compound & space group & theory & formation energy per atom [eV per atom] & experiment \\
\hline
K4MnPtS4 & C2/c & DFT (r2SCAN) & -1.17 & - \\
N3 Ta2 Zr4 & #99 & DFT (r2SCAN) & -1.27 & - \\
Cs2NbVBr6 & P-3m1 & r²SCAN+U & -1.45 & - \\
Cs2 S2 Sn1 Te1 & #12 & r²SCAN+rVV10 & -1.05 & - \\
ordered Mg$_{0.5}$Zn$_{0.5}$Se & #122 & hybrid DFT (HSE06) & -1.14 & - \\
As1 Pt1 U1 & #186 & DFT (r2SCAN) & -1.00 & - \\
nickel fluorosilicate & #148 & r²SCAN+U & -3.01 & - \\
Ba1 Mn5 Sb4 & #119 & r²SCAN+rVV10 & -0.42 & - \\
EuAsO4 & I41/a & DFT (r2SCAN) & -2.30 & - \\
LiMnSe2 & P3m1 & r²SCAN+rVV10 & -0.82 & - \\
rock salt thorium monoarsenide & - & DFT (r2SCAN) & -1.60 & - \\
H7 P3 Si4 & #157 & DFT (r2SCAN) & -0.07 & - \\
Nb2 Np2 O12 Pu3 & #12 & DFT (r2SCAN) & -3.33 & - \\
Cs2 Hg1 O4 Sn1 & #82 & r²SCAN+rVV10 & -1.41 & - \\
Fe2 Mn1 O6 Tc1 & #146 & r²SCAN+U & -1.68 & - \\
ordered Sr$_{1.25}$Ca$_{0.75}$Si & #6 & DFT (r2SCAN) & -0.52 & - \\
Fe1 Mn3 Se5 & #1 & hybrid DFT (HSE06) & -0.72 & - \\
Cs5 S1 Te2 Tl1 & #6 & optB86b-vdW & -0.99 & - \\
H12 K3 Li1 O20 S4 & #7 & r²SCAN+rVV10 & -1.48 & - \\
tantalum borate & #31 & DFT (r2SCAN) & -2.82 & - \\
Ni2In-type strontium fluoride & - & hybrid DFT (HSE06) & -3.91 & SrF2 (Fm-3m): formation enthalpy -1218 kJ/mol (298 K) \\
F3 Rb1 Sn1 & #186 & hybrid DFT (HSE06) & -2.52 & - \\
Mo2 O12 Y5 & #12 & DFT (r2SCAN) & -3.35 & - \\
B1 H3 Mn1 O4 & #4 & DFT (PBE) & -1.45 & - \\